Calculations on La2Tc2O9 (space group P-1) with HSE yield a theoretical least direct gap of 1.01 eV.
With r²SCAN, we obtain for Sc₈SiAs₃Te₄ (space group R3̄m, #166) an interband ε2 (0.5 eV) of 0.68, an interband ε2 (0.75 eV) of 0.95, an interband ε2 (1 eV) of 2.5, an interband ε2 (1.25 eV) of 7.5, an interband ε2 (1.5 eV) of 10 and an interband ε2 (2 eV) of 10.
With r²SCAN, we obtain for YCoSi₃ (space group I4mm, #107) a permittivity at 633 nm (ε1) of 2.0 and a permittivity at 633 nm (ε2) of 28.
With r²SCAN, we obtain for ScZrCoZn (space group F-43m) a wavelength (dip in reflectance) of 440 nm and a reflectance (dip in reflectance) of 39 %.